Simulation summary

[r²SCAN] monoclinic titanium selenide Ti11Se4 (C2/m, no. 12): magnetic moment = 0.00 μB per atom
[r²SCAN] TlBi2O6 (P-31m): magnetic moment = 0.00 μB per atom